DFT results

| crystal | system | method | remark | C_Q(⁷¹Ga) [MHz] | electric field gradient asymmetry parameter |
|---|---|---|---|---|---|
| amorphous form of InGaZnO₄ | Ga atom (bonded to 4 O; 3.83 Å from the defect) at interstitial H (charge -1; as H on metal; nearest metals Ga at 1.8 Å, In at 2.0 Å, Ga at 2.9 Å, In at 2.9 Å and In at 3.0 Å) | r²SCAN | such values missed their lab check; a learned potential made the glass; usually not the lowest form at this charge | 13.9 | 0.16 |